Simulation summary

Formula, System, Functional, Remark, Result
"Al-doped ZnTe (F-43m, 6.25% of Zn sites substituted, 1.1×10²¹ cm⁻³)", "periodic array of neutral dopants, at the undoped r2SCAN+rVV10 lattice, no spin-orbit coupling", TASK on r2SCAN geometries, the same calculation in HSE06 missed its lab check; the sampled k-points may miss some valleys, optical gap widening in a charged cell of the undoped host with as many extra electrons and a uniform positive background 0.643 eV; optical effective mass m*_opt of the dopant-free host with as many extra electrons and a uniform neutralizing background 0.301 mₑ; unscreened plasma frequency of the undoped host with the same number of electrons in a jellium background 2.26 eV
"Li-doped ZnTe (F-43m, 6.25% of Zn sites substituted, 1.1×10²¹ cm⁻³)", "periodic array of neutral dopants, at the undoped r2SCAN+rVV10 lattice, no spin-orbit coupling", r2SCAN meta-GGA, the same calculation in HSE06 missed its lab check, optical band gap widening 0.531 eV; hole optical effective mass 0.574 mₑ; ω_p (unscreened) 1.63 eV
GaAlAs2 (P-4m2) with Be on 3.12% of the Al sites (3.4×10²⁰ cm⁻³), "ordered alloy, periodic array of neutral dopants, at the undoped r2SCAN lattice, no spin-orbit coupling", r2SCAN meta-GGA, the same calculation in HSE06 missed its lab check, "shift of the absorption onset to higher energy on adding as many holes to the rigid bands of the undoped host 0.169 eV; optical effective mass of the undoped host at the same hole concentration in the rigid-band approximation 0.467 mₑ; ħω_p (unscreened, undoped host in the RBA, equal hole density) 1.00 eV"
"aluminum-doped cubic-phase ZnS (F-43m) (Al on 3.12% of Zn sites, 8.0×10²⁰ Al atoms per cm³)", "periodic array of neutral dopants, at the undoped r2SCAN lattice, no spin-orbit coupling", LAK on r2SCAN geometries, the same calculation in HSE06 missed its lab check, optical bandgap increase with E_F raised rigidly in the undoped host bands to give the same electron count 1.041 eV; optical effective mass of the undoped host in the rigid-band approximation at the same electron concentration 0.462 mₑ; unscreened plasma energy E_p for an equal density of conduction electrons in the frozen band structure of the undoped crystal 1.54 eV
heavily Sc-doped ZnO (P6₃mc) at a doping level of 5.9×10²⁰ cm⁻³ (1.39% of Zn replaced), "periodic array of neutral dopants, at the undoped r2SCAN lattice, no spin-orbit coupling", TASK on r2SCAN geometries, the same calculation in HSE06 missed its lab check, optical bandgap increase with E_F raised rigidly in the undoped host bands to give the same electron count 0.882 eV; optical effective mass of the undoped host in the rigid-band approximation at the same electron concentration 0.398 mₑ; unscreened plasma energy E_p for an equal density of conduction electrons in the frozen band structure of the undoped crystal 1.43 eV
InN (P63mc) with Se on 6.25% of the N sites (2.0×10²¹ cm⁻³), "periodic array of neutral dopants, at the undoped r2SCAN lattice, no spin-orbit coupling", r2SCAN meta-GGA, the same calculation in HSE06 missed its lab check, optical gap widening in a charged cell of the undoped host with as many extra electrons and a uniform positive background 2.300 eV; optical effective mass m*_opt of the dopant-free host with as many extra electrons and a uniform neutralizing background 0.577 mₑ; unscreened plasma frequency of the undoped host with the same number of electrons in a jellium background 2.19 eV
"MgZnO2(Pmc21):Ga_Mg 6.25%, 1.3×10²¹ cm⁻³", "ordered alloy, periodic array of neutral dopants, at the undoped r2SCAN lattice, no spin-orbit coupling", r2SCAN meta-GGA, the same calculation in HSE06 missed its lab check, optical bandgap increase with E_F raised rigidly in the undoped host bands to give the same electron count 1.109 eV; optical effective mass of the undoped host in the rigid-band approximation at the same electron concentration 0.506 mₑ; unscreened plasma energy E_p for an equal density of conduction electrons in the frozen band structure of the undoped crystal 1.90 eV
InGaZnO4 (R3m) with W on 4% of the Ga sites (4.9×10²⁰ cm⁻³), "crystal with Ga and Zn in separate layers, periodic array of neutral dopants, at the undoped r2SCAN lattice, site symmetry 3m, no spin-orbit coupling", r2SCAN meta-GGA, "the same calculation in HSE06 missed its lab check; another form is close in energy, and other methods may prefer it", optical bandgap increase with E_F raised rigidly in the undoped host bands to give the same electron count 0.794 eV; optical effective mass of the undoped host in the rigid-band approximation at the same electron concentration 0.354 mₑ; unscreened plasma energy E_p for an equal density of conduction electrons in the frozen band structure of the undoped crystal 1.38 eV
Te-site-doped ZnTe (F-43m) with 5.6×10²⁰ N atoms per cm³ (3.12% of that sublattice), "periodic array of neutral dopants, at the undoped r2SCAN+rVV10 lattice, no spin-orbit coupling", r2SCAN meta-GGA, the same calculation in HSE06 missed its lab check, optical band gap widening -0.180 eV; hole optical effective mass 0.549 mₑ; ω_p (unscreened) 1.18 eV
Te-site-doped ZnTe (F-43m) with 2.8×10²⁰ Cl atoms per cm³ (1.56% of that sublattice), "periodic array of neutral dopants, at the undoped r2SCAN+rVV10 lattice, no spin-orbit coupling", LAK on r2SCAN geometries, the same calculation in HSE06 missed its lab check; the sampled k-points may miss some valleys, optical gap widening in a charged cell of the undoped host with as many extra electrons and a uniform positive background 0.432 eV; optical effective mass m*_opt of the dopant-free host with as many extra electrons and a uniform neutralizing background 0.234 mₑ; unscreened plasma frequency of the undoped host with the same number of electrons in a jellium background 1.28 eV
CdTe (F-43m) with Na on 1.56% of the Cd sites (2.3×10²⁰ cm⁻³), "periodic array of neutral dopants, at the undoped r2SCAN+rVV10 lattice, no spin-orbit coupling", r2SCAN meta-GGA, the same calculation in HSE06 missed its lab check, "shift of the absorption onset to higher energy on adding as many holes to the rigid bands of the undoped host 0.161 eV; optical effective mass of the undoped host at the same hole concentration in the rigid-band approximation 0.599 mₑ; ħω_p (unscreened, undoped host in the RBA, equal hole density) 0.721 eV"
"Ga-site-doped GaN (P63mc, [Hf]/([Hf]+[Ga]) = 6.25%, N_Hf = 2.7×10²¹ cm⁻³)", "periodic array of neutral dopants, at the undoped r2SCAN lattice, no spin-orbit coupling", TASK on r2SCAN geometries, the same calculation in HSE06 missed its lab check, optical bandgap increase with E_F raised rigidly in the undoped host bands to give the same electron count 2.227 eV; optical effective mass of the undoped host in the rigid-band approximation at the same electron concentration 0.603 mₑ; unscreened plasma energy E_p for an equal density of conduction electrons in the frozen band structure of the undoped crystal 2.51 eV